Computed values

Task: estimate the transition-state theory on rev-vdW-DF2//r2SCAN+rVV10 result for the reaction Ru(tmm)(CO)3 → Ru(tmm)(CO)2* + CO* (Ru(tmm)(CO)3 = tricarbonyl(trimethylenemethane)ruthenium) at a full inhibitor layer of acetic acid (bound by AcOH → C2H3O2* + ½ H2; 7.6 per nm²), less one molecule per cell, on clean Ru(0001) (in-plane cell area 1.57 nm², pressure of the gas 10 Pa) (remark: not checked against measurements; from a constrained structure, not a true saddle; the inhibitors move aside, over an unknown barrier; with estimated vibrations).
Answer: log10(k/s⁻¹) from the adsorbed state at 250 °C -16.8

Q: What does PBEsol on rescaled r2SCAN geometries give for a suspended (110)-oriented film, 1.71 nm in thickness, of NiSi2 (nickel disilicide) [No. 225] (9 monolayers) (remark: this method missed its lab check on elements' work functions)?
A: The electron work function is 4.66 eV.

Task: estimate the ωB97X-D3(BJ) result for the post-reactive complex for MoF6 + Al(C2H5)3 → Mo(C2H5)F5 + Al(C2H5)2F (ligand exchange, gas phase) (multiplicity = 1).
Answer: entropy with respect to the infinitely separated reactants (298 K, 1 bar) -192.3 J/(mol K), length of the extra molybdenum-hydrogen bond connecting the two reaction partners 2.40 Å, order of the additional molybdenum-hydrogen bond between the two reacting species from Mayer analysis 0.12, length of the extra fluorine-aluminum bond connecting the two reaction partners 1.82 Å, order of the additional fluorine-aluminum bond between the two reacting species from Mayer analysis 0.54 and overall charge on the first reactant's atoms by Hirshfeld (stockholder) partitioning -0.15 e

Q: What does B3LYP-D4/C-PCM give for the aqueous cleavage of the B-N bond of B(OH)2-NHB(NH2)2 (a cluster model of boron nitride) by F⁻ (3 additional explicit water molecules, 1 M etchant, associative mechanism) (remark: this method missed its lab check)?
A: The free energy difference at 25 °C between the two points that fix the ωB97M-V barrier (upper minus lower) is 82.6 kJ/mol.

Q: What does r2SCAN+rVV10 give for Be/Hf co-substituted wurtzite AlN with cation-site fractions of 8.33% Be and 8.33% Hf (fully relaxed, single Al40Be4Hf4N48 SQS)?
A: The mean atomic charge of Al from Bader analysis is 2.50 e, the mean atomic charge of Be from Bader analysis is 1.73 e, the mean atomic charge of Hf from Bader analysis is 2.32 e and the mean atomic charge of N from Bader analysis is -2.42 e.

Q: What does harmonic transition-state theory on optB88-vdW//rev-vdW-DF2 give for the dissociation step *SiH2OH → *SiH2 + *OH on the (110) facet of W (remark: the same calculation in rev-vdW-DF2 missed its lab check on barriers)?
A: The lg(k_fwd/s⁻¹) at 200 °C is 6.4, the lg(k_fwd/s⁻¹) at 300 °C is 7.5, the lg(k_fwd/s⁻¹) at 400 °C is 8.2 and the log10 of the backward rate constant in site⁻¹ s⁻¹ at 300 °C and unit coverages is 5.6.

Q: What does transition-state theory on HSE06-D3(BJ)//r2SCAN+rVV10 give for the reaction Cl* + H* → HCl(g) (recombinative desorption) at the two atoms of one dimer (Ge-Cl and Sn-H) on otherwise clean Ge(001)-(2×1) surface (2.56 nm² slab cell) (remark: r2SCAN+rVV10 missed its lab check on barriers; the products lie above the transition state)?
A: The log10 k (k in s⁻¹) at 300 °C is 0.1, the log10 k (k in s⁻¹) at 400 °C is 2.1 and the log10 k (k in s⁻¹) at 500 °C is 3.5.

Task: estimate the HSE06 on r2SCAN geometries result for He_i at the (10-10) IDB* in InN (indium nitride) [No. 186] (q = 0) (remark: not checked against measurements).
Answer: ΔE_seg, most favourable site in the fault, negative values favouring segregation -0.255 eV

Task: estimate the r²SCAN result for interstitial F at the Σ3 (112)[1-10] symmetric tilt grain boundary in CsCl-type IrAl (one solute atom per 0.88 nm²) (remark: not checked against measurements).
Answer: minimum segregation energy over all sites, referenced to an interstitial site in bulk IrAl (negative = attractive) -2.43 eV

Task: estimate the transition-state theory on RPBE//r2SCAN+rVV10 result for the reaction N2H4 → NH2* + NH2* (dissociative adsorption) on bare Mo(110) (1.12 nm² cell) (remark: r2SCAN+rVV10 missed its lab check on barriers).
Answer: log₁₀ of the first-order rate constant for reaction from the adsorbed state, in s⁻¹, at 100 °C 10.9, log₁₀ of the first-order rate constant for reaction from the adsorbed state, in s⁻¹, at 200 °C 11.5, log₁₀ of the first-order rate constant for reaction from the adsorbed state, in s⁻¹, at 300 °C 11.8 and log₁₀ of the first-order rate constant for reaction from the adsorbed state, in s⁻¹, at 400 °C 12.1

Task: estimate the rev-vdW-DF2 result for CCHC on CO/Rh(111) at a precoverage of 4.0 CO/nm² (simulation cell of 1.01 nm² in the surface plane).
Answer: q_ads (Bader) -0.51 e, work-function difference between the surface with and without the adsorbate -0.46 eV and highest-frequency harmonic mode of the adsorbate 3044 1/cm

Task: estimate the r2SCAN+rVV10 + harmonic transition-state theory result for an O vacancy near the interface of amorphous HfO2 on monolayer WSe2 (2.0 Å into the amorphous HfO2 from interface 1, total charge +2, reaction: H in the O vacancy + H on a nearby anion → the vacancy + H2) (remark: one path at one site in one model; only H's modes are counted; no tunnelling; not checked against measurements).
Answer: deuterium kinetic isotope effect (kH/kD) for the backward reaction at 125 °C 2.5 and deuterium kinetic isotope effect (kH/kD) for the backward reaction at 400 °C 2.1